Computed values

Compound & Symmetry & Functional & Superconducting temperature by isotropic Eliashberg theory [K] \\
\hline
BaIrSi & P213 & isotropic Eliashberg theory in PBEsol & 6.6 \\
orthorhombic LiNb2N3 & Immm & isotropic Eliashberg theory in PBEsol & 23.7 \\